Computed values

H_i in a-In-Ga-Zn-O (In:Ga:Zn = 2:1:1), charge -1, with H bonded to In at 1.75 Å, In at 1.88 Å, and 2.46 Å from the nearest O; r2SCAN meta-GGA (remark: a learned potential made the glass; this method's wavenumbers just missed their lab check); frequency of the highest harmonic H mode 1904 cm-1; Bader charge on H -0.42 e
Ge(100)-(2×1), with one H on each dimer atom, etch step (*Ge)2(*GeH)GeH + HF(g) → (*Ge)(*GeH)GeHF + *GeH (HF breaking the Ge-Ge back bond), 1.28 nm² cell; HSE06-D3(BJ)//r²SCAN+rVV10 with a ωB97M-V cluster correction (remark: r2SCAN+rVV10 missed its lab check on barriers); E_act (adsorbed reactants → TS) 1.90 eV; energy of the transition state with respect to the infinitely separated reactants 1.70 eV; reverse barrier 1.30 eV
ZrO2 (Pca21), interstitial Mg; DD-RSH-CAM (remark: this charge state isn't settled); Mg–O nearest-neighbour bond length for charge -2 1.92 Å
aqueous [Zn(C2H8N2)(OH)(H2O)2]⁺ ion, distorted trigonal bipyramidal, singlet, ligand bound by 2 amine N; ligand, in any protonation state: ethylenediamine; B3LYP-D4/C-PCM with no outer waters; O-H bond distance (most positive H) 0.971 Å; ZPE 459.0 kJ mol⁻¹; Zn coordination number 5
gas-phase dissociation HCOOMe⁻ (in loosely held pieces) → O2CH⁻ + CH3, parent molecule: methyl formate; ωB97M-V//ωB97X-D3(BJ) (remark: not checked against measurements; the ion is at best metastable); dissociation energy at 0 K 0.16 eV
reaction RuCp2(g) + CH3CH(CH3)OH(g) → Ru(s) + 2 CpH(g) + CH3C(CH2)OH(g); CCSD(T) with measured sublimation enthalpies; heat of reaction at 298 K (ΔH) 1.60 eV
W(CO)5⁻ formation from gaseous W(CO)5(PH3) by electron-induced dipolar dissociation with loss of PH3⁺; B2GP-PLYP-D3(BJ)//ωB97X-D3(BJ) (remark: not checked against measurements); reaction threshold energy from thermochemistry at 0 K 9.40 eV
bare Mo(110), surface Mo atom (bonded to 10 Mo, and to C and In of the adsorbate; level with the adsorbate-free surface's top heavy atom) beside the adsorbed product of the step InMe3 → InMe2* + Me*, coverage 0.89 per nm²; RPBE ΔSCF on r²SCAN+rVV10 geometries (remark: its lab check passed, but had no case like this; the product may have lower forms); BE(Mo 3d5/2) relative to the Fermi edge with single-line experimental calibration 227.70 eV; Mo 3d5/2 binding energy shift relative to the substrate peak -0.20 eV
Si2N2O (Cmc21), B on Si's site, charge +1, spin 1, about C1 symmetry, nucleus: Si with 1 O at 1.61 Å and 3 N at 1.69 to 1.80 Å, 4.28 Å from the atom with the most spin; PBEsol on HSE06 geometries (remark: the isotropic part lacks core polarization); isotropic part of the ²⁹Si hyperfine tensor 7.88 MHz; silicon-29 dipolar hyperfine coupling constant (A∥ − A_iso)/2 -0.10 MHz
HfO2 (polar orthorhombic, Pca2_1) with Al on 6.25% of cation sites and O-site vacancies of which 1.56% of O sites are compensating and 1.56% uncompensated, stress-free, one quasi-random Hf30Al2O62 cell, uniform polarization reversal with the polar and spacer layers swapping roles; r2SCAN meta-GGA (remark: the same calculation in r2SCAN+rVV10 missed its lab check; real films switch at far lower fields); intrinsic coercive field from the maximum slope of the switching path, forward 14.8 MV/cm; theoretical intrinsic coercivity from the steepest slope of the polarization-reversal path, backward 7.8 MV/cm
the gas-phase reaction Be(OEt)2 → Be(OH)(OEt) + C2H4; r²SCAN-D4//PBE0-D3(BJ) (remark: not checked against measurements); one-step enthalpy of the transition state relative to the reactants at 298 K 252.5 kJ mol⁻¹
amorphous oxide of In and Zn in the atomic ratio 1:1, O atom (bonded to 4 In; 2.81 Å from the defect) at interstitial H (charge +1; as a hydroxyl; nearest metals In at 2.6 Å, Zn at 2.6 Å, In at 2.7 Å, In at 2.9 Å and In at 3.0 Å); HSE06 on r²SCAN geometries (remark: such values missed their lab check; a learned potential made the glass; includes a lasting rearrangement of the glass); ¹⁷O quadrupolar coupling constant C_Q 3.25 MHz
amorphous Ga2O3 (a-Ga2O3), O atom (bonded to 3 Ga at 1.85 to 2.00 Å) (the lower in coupling of 2 such), defect-free, quenched sample 3; LAK on r²SCAN geometries (remark: such values missed their lab check; a learned potential made the glass); ¹⁷O quadrupolar coupling constant C_Q 5.23 MHz
beta-silicon nitride, Ba_{Si} defect; r2SCAN meta-GGA; Ba–N nearest-neighbour bond length for charge -1 2.44 Å; displacement of Ba from the lattice site in charge state -1 2.27 Å; Ba–N nearest-neighbour bond length for charge -2 2.43 Å; displacement of Ba from the lattice site in charge state -2 2.26 Å
clean TiN(100) surface, benzotriazole adsorbed, 1.16 nm² cell; transition-state theory on optB88-vdW//r²SCAN+rVV10 (remark: not checked against measurements); Arrhenius activation energy for molecular desorption (250 °C) 1.47 eV; log10 of the rate constant for non-dissociative desorption in s⁻¹ at 150 °C 0.6; log10 of the rate constant for non-dissociative desorption in s⁻¹ at 250 °C 4.0; log10 of the rate constant for non-dissociative desorption in s⁻¹ at 350 °C 6.2; log10 of the rate constant for non-dissociative desorption in s⁻¹ at 450 °C 7.8
the gas-phase dissociative ionization e⁻ + Zr(NEt2) → Zr + NEt2⁺ (rearranged) + 2 e⁻; r²SCAN-D4//ωB97X-D3(BJ) (remark: not checked against measurements; a ground state's spin is unsure; an atom's spin-orbit lowering may be too small); reaction threshold energy from thermochemistry at 0 K 8.62 eV
polar orthorhombic (Pca21) ZrO2 with Ti on 6.25% of the cation sites, clamped to the polar phase's (001) plane at +2% biaxial strain, in its own lowest orientation, one quasi-random Zr30Ti2O64 cell; r²SCAN+rVV10; Bader charge of Ti (average) 2.35 e; Bader charge of Zr (average) 2.69 e; Bader charge of O (average) -1.33 e
a-InGaZnO4 at a low density of 4.75 g/cm³, O atom (neighbours Ga at 1.91 Å (which has 3 O), Zn at 2.12 Å (4 O), In at 2.21 Å (4 O), In at 2.27 Å (5 O); 2.45 Å from the defect) at an O vacancy (charge +1; the missing O was bonded to 2 In and 1 Ga; nearest metals Ga at 1.7 Å, In at 2.0 Å, In at 2.3 Å, Ga at 3.3 Å and Zn at 3.8 Å); LAK on r²SCAN geometries (remark: not checked against measurements; a learned potential made the glass; this form is never the stable one in HSE06); Fermi contact coupling A_iso of ¹⁷O -82.0 MHz; principal ¹⁷O hyperfine coupling constant of smallest magnitude -70.0 MHz; ¹⁷O hyperfine tensor eigenvalue of second-largest magnitude -70.0 MHz; largest-magnitude ¹⁷O A-tensor principal component -106 MHz
gas-phase dissociative ionization e⁻ + ZnCl2(NHMe2) → ZnCl(NHMe2)⁺ + Cl + 2 e⁻; r²SCAN-D4//ωB97X-D3(BJ) (remark: not checked against measurements); reaction threshold energy from thermochemistry at 0 K 10.56 eV
W (110), bare, MoO2Cl2 adsorbed on a full inhibitor layer of butanethiol (bound by BuSH → C4H9* + S* + ½ H2; 2.7 per nm²), 1.48 nm² cell; optB88-vdW//r²SCAN+rVV10 (remark: not checked against measurements; the adsorbed precursor is ionized, so this holds only at about one per cell); energy of molecular adsorption, with negative values meaning bound -1.00 eV
I2 stacking fault on (0001) in a random wurtzite Ga0.75Sc0.25N alloy, without segregation; HSE06 on r²SCAN geometries (remark: the same calculation in r2SCAN missed its lab check); planar fault energy 211 mJ/m²
dissociation of adsorbed C2H6 into adsorbed C2H5 and adsorbed H on the Si-terminated (021) surface of C49-TiSi2 (indexed with a < c < b); harmonic transition-state theory on r²SCAN+rVV10//rev-vdW-DF2 (remark: the same calculation in rev-vdW-DF2 missed its lab check on barriers); log10(k_f/s⁻¹) at 200 °C -2.8; log10(k_f/s⁻¹) at 300 °C -0.3; log10(k_f/s⁻¹) at 400 °C 1.4; log10 of the backward rate constant in site⁻¹ s⁻¹ at 300 °C and unit coverages -5.0; log10 of the reactive sticking coefficient at 300 °C -12.4
the reaction SiH2F* → SiH2* + F* on Si-terminated TaSi2(10-12); rev-vdW-DF2 (remark: this method missed its lab check; the surface itself rearranges); activation energy from the adsorbed reactant 0.24 eV
gas-phase reaction SiH3(Me-amd) → SiH3 + Me-amd, Me-amd: N,N'-dimethylacetamidinato; PBE0-D3(BJ); closest Si···N distance to the leaving ligand in the undissociated reactant 1.762 Å; upper end of the range of Si–N distances to the leaving ligand in the optimized reactant structure 2.534 Å; total bond order to the leaving ligand (Wiberg-Mayer analysis) 0.90; inverse compliance constant of the breaking bond 346 N/m; q_Bader(LG), reactant (LG = leaving group) -0.77 e; electronic dissociation energy to unrelaxed fragments 415 kJ mol⁻¹
otherwise H-terminated Si(001)-(2×1) with rebonded SB steps, reaction AsH2C(CH3)3(g) → AsHC(CH3)3* + H* (dissociative adsorption) at the two atoms of the upper terrace's last dimer (bare Si and bare Si), 4.73 nm² cell; rev-vdW-DF2//r²SCAN+rVV10 (remark: r2SCAN+rVV10 missed its lab check on barriers); barrier height referenced to the adsorbed state 0.45 eV; E_TS − E(separated reactants) -0.62 eV; reverse barrier 1.77 eV
Cl solute atom at a CSL interface of Ir(111) and Ti(0001), one solute atom per 1.02 nm², matched at 16:13 surface cells, rotated by 13.9°, Ti strained by 2.7% and 2.7%; DFT (PBEsol) (remark: the same calculation in r2SCAN missed its lab check; an idealized interface, with no sites tried inside the Ti; the interface's composition is only metastable; a lower structure may exist; a lower, rearranged form isn't counted; the conductor would break within itself first); solute-induced change in the work of separation per solute atom in the Rice-Wang model, solute on the Ti side after fracture (negative = embrittling) -5.95 eV
gas-phase dissociative electron attachment e⁻ + pyrazine → C4H3N2⁻ (SMILES [c]1cnccn1) + H; CCSD(T)//ωB97X-D3(BJ) (remark: not checked against measurements); reaction threshold energy from thermochemistry at 0 K 3.32 eV
amorphous SiO2 surface bearing 4.1 OH groups per nm², reaction [C7H17NO2Si]H* + Ru(EtCp)2 → [C7H17NO2Si]Ru(EtCp)* + EtCpH (Ru(EtCp)2 = bis(ethylcyclopentadienyl)ruthenium) at a full inhibitor layer of (3-aminopropyl)triethoxysilane (bound by APTES + H* → SiC7H18NO2* + C2H6O; 1.4 per nm²), less one molecule per cell,, 1.45 nm² cell; HSE06-D3(BJ)//r²SCAN+rVV10 (remark: not checked against measurements; one patch of a glass that a learned potential made; other bonds change too; the slab has a lower form); reaction energy before product desorption, relative to the separated reactants 0.76 eV
one adsorbed copper atom at a step with a triangular microfacet (B type) on the (111) surface of rhodium; transition-state theory on PBEsol (remark: the same calculation in r2SCAN+rVV10 missed its lab check on barriers; the prefactor is assumed, and may be tenfold off); step-edge exchange rate per path for adatom descent at 25 °C 2.6 s⁻¹; step-edge exchange rate per path for adatom descent at 100 °C 640 s⁻¹; step-edge exchange rate per path for adatom descent at 250 °C 340000 s⁻¹; step-edge exchange rate per path for adatom descent at 400 °C 1.1e+07 s⁻¹
undoped tetragonal ZrO2 (P42/nmc) with charge-uncompensated vacancies on 1.56% of O sites, clamped to the polar phase's (001) plane at 0% biaxial strain, in its own lowest orientation, Zr32O63 cell; r²SCAN+rVV10 (remark: not checked against measurements); min(a_pc, b_pc, c_pc) 5.061 Å; pseudocubic lattice parameter b_pc, with a_pc ≤ b_pc ≤ c_pc 5.074 Å; longest pseudocubic lattice parameter 5.270 Å
oxygen vacancy in amorphous In–Ga–Zn–O (In:Ga:Zn = 1:2:1), mean over samples; HISS + transition-state theory with r²SCAN prefactors (remark: a learned potential made the glass; not checked against measurements); log10 of the defect diffusion coefficient in cm²/s at 100 °C, with the Fermi level at the CBM and trapping at charge 0 -30.1; log10 of the defect diffusion coefficient in cm²/s at 200 °C, with the Fermi level at the CBM and trapping at charge 0 -23.9; log10 of the defect diffusion coefficient in cm²/s at 300 °C, with the Fermi level at the CBM and trapping at charge 0 -19.9; log10 of the defect diffusion coefficient in cm²/s at 400 °C, with the Fermi level at the CBM and trapping at charge 0 -17.0
hafnium–iridium neutral-atom pair in isolation, lowest electronic state found, spin-unrestricted; scalar-relativistic r²SCAN; net number of unpaired spins at a separation of 1.1 Å 1; net number of unpaired spins at a separation of 1.2 Å 1; net number of unpaired spins at a separation of 1.3 Å 1; net number of unpaired spins at a separation of 1.4 Å 1; net number of unpaired spins at a separation of 1.5 Å 1; net number of unpaired spins at a separation of 1.6 Å 1